Computed values

According to PBEsol, CuAgMnSiS4 (I-4) has a volume of 19.1 Å3/atom. According to PBEsol, the GePt2Sr (11-20) surface (P6_3/mmc) (10.8-Å-thick slab) has a surface energy σ of 1.05 J/m^2. At the r²SCAN level, ordered Ti2Mo0.5W0.5Cr3 (I4/mmm) (remark: doubtful: a missing or small moment may come from starting with too little spin, or none) shows a DOS within ~0.4 eV of EF of 1.316 states/eV per atom and a Ti2WCr3–Ti2MoCr3 mixing energy (P4/mmm endmembers as reference) of 41.52 meV/atom. At the AM05 level, K3NiO2 (P4_2/mnm) shows a maximum spin magnetic moment on a single atom of 0.739 μ_B. At the r²SCAN level, the As_Ge defect (site 1 of 2) in Ge2MgRh2Sr (P4mm) (1 out of 8) shows an energy of substitution of -0.22 eV. At the PBEsol level, the (100) surface of SrMgIn3 (I-4m2) (7.0 Å film) shows a surface energy σ of 0.79 J/m^2. According to r²SCAN, the Bi_S defect in Cl6K2S (C2/m) (1 out of 4) has a total magnetic moment per cell of 1 μ_B and a maximum spin magnetic moment on a single atom of 0.127 μ_B. According to HSE06, Hf2CoAl8 (P4/mmm) has a DOS within ~0.4 eV of EF of 0.302 states/eV per atom. According to MACE-MPA-0+D3(BJ) (machine-learned potential), In4N3P (P6_3mc) has an InN–InP mixing energy (P63mc endmembers as reference) of 45.91 meV/atom. According to HSE12s, a (100)-cut slab of FeNi8Pt2 (film thickness ~12 Å, plane indexed on the ordered lattice) has a DOS within ~0.2 eV of EF of 0.193 states/eV per atom, a spin polarization near EF of 18.22 % and a maximum spin magnetic moment on a single atom of 3.400 μ_B. According to r2SCAN+rVV10, the Hf_Y defect (site 1 of 3) in I10NiY6 (P-1) (1 out of 12) (remark: doubtful: it includes the strain energy of another functional's geometry) has an energy of substitution of 2.21 eV. At the MACE-MPA-0 (machine-learned potential) level, Hf6NZr2 (Fm-3m) shows a min. optical phonon freq. at Γ (imag. as negative) of 41.71 cm-1. At the PBEsol level, the neutral Al_Fe defect (site 1 of 3) in AlFe2Pt3 (Cmmm) (cell size N_atoms = 36) shows a DOS within ~0.4 eV of EF of 0.645 states/eV per atom, a spin polarization near EF of -50.90 %, a total magnetic moment per cell of 34.86 μ_B and a maximum spin magnetic moment on a single atom of 2.952 μ_B. According to MACE-MPA-0 (machine-learned potential), ordered AgCuCdSn0.5Ge0.5Se4 (C2) has a G_VRH of 13.95 GPa, a Young's modulus (Voigt–Reuss–Hill average) of 37.98 GPa, a highest Γ-point phonon frequency of the simulation cell of 225.4 cm-1, an AgCuCdGeSe4–AgCuCdSnSe4 mixing energy (I-4 endmembers as reference) of 2.816 meV/atom, a Poisson's ratio (Voigt–Reuss–Hill average) of 0.361 and a polycrystalline longitudinal sound velocity of 3.424 km s⁻¹. At the MACE-MPA-0 (machine-learned potential) level, a neutral Cs vacancy in Cs2SiH6 (Fm-3m) (36-atom cell, from the pure elements) shows a defect formation enthalpy ΔHf of 2.11 eV. According to r2SCAN-L, a (0 0 1)-oriented surface of LuAP (AlLuO3) (5.1-Å-thick slab) has a calculated bandgap of 3.62 eV. According to HSE06, the O6Ti2V (1 0 0) surface (Pnnm) (9.3-Å-thick slab) has a total magnetic moment per atom of 0.11 μ_B/atom. At the AM05 level, the GeO4Zr (1 1 0) surface (I4_1/amd) (7.1-Å-thick slab) shows an ionization potential of 7.42 eV. At the vdW-DF3-opt1 level, Ag2MoPd5 (I4/mmm) shows a DOS within ~0.4 eV of EF of 0.758 states/eV per atom. At the r2SCAN+rVV10 level, the neutral V_Se defect (site 4 of 4) in NbReSe8W2 (Imm2) (24-atom supercell, referenced to the pure elements) shows a defect formation enthalpy ΔHf of 3.09 eV. At the HSE06 level, the In2O8SnTe (0 1 0) surface (Cmmm) (7.0-Å-thick slab) shows a calculated bandgap of 3.09 eV. According to PBEsol, Cl6Cs2Pb (P-3m1) has a me* of 0.60 m_e. At the HSE06 level, the Pd_Li defect in AgBa2LiP2 (P-6m2) (1 out of 4) shows an energy of substitution of 0.48 eV. At the HSE06 level, spinel GeMg2O4 shows a direction-averaged hole mass mh (harmonic mean) of 0.924 m_e. At the r²SCAN level, the neutral O_i defect in ordered Hf0.5Zr0.5Au (P4mm) (cell size N_atoms = 32) shows a DOS within ~0.4 eV of EF of 0.454 states/eV per atom. According to HSEsol, the Mo6NbTa2W3 (0 0 1) surface (Immm) (13.4-Å-thick slab) has a calculated bandgap of 0.00 eV. At the HSE06 level, the Sc_Y defect (3-fold site) in Ir2PbY5 (Fmmm) (1 out of 20) shows a DOS within ~0.4 eV of EF of 0.750 states/eV per atom. According to LDA, the Ag2Cr2MnS6 (0 1 0) surface (C2/m) (15.4-Å-thick slab) has a maximum spin magnetic moment on a single atom of 3.164 μ_B. At the HSE06 level, the In_Au defect in Au4Mg2PdZn (P4/mmm) (1 out of 16) shows an energy of substitution of 0.27 eV. At the r²SCAN level, the neutral V_Al defect in Al3CrGe2Hf3 (P31m) (cell size N_atoms = 27) shows a DOS within ~0.4 eV of EF of 0.500 states/eV per atom, a spin polarization near EF of -19.41 %, a total magnetic moment per cell of 4.797 μ_B and a maximum spin magnetic moment on a single atom of 2.618 μ_B. At the PBEsol+SOC level, Ta substituting for Ca in CaWO4 (C2/c) (1 in 4) (remark: doubtful) shows a total magnetic moment per cell of 0.113 μ_B and a maximum spin magnetic moment on a single atom of 0.039 μ_B. At the r²SCAN level, a neutral In vacancy in Ni4AgIn (F-43m) (24-atom cell, from the pure elements) (remark: not the ground state; doubtful) shows a defect formation enthalpy ΔHf of 2.57 eV.